Calculated properties

Formula  Space group  Theory  Mean Bader charge (Mg) [e]  Mean Bader charge (Cu) [e]  Mean Bader charge (Al) [e]
MgCu2Al  P6_3/mmc, no. 194  r2SCAN  1.59  -1.42  1.24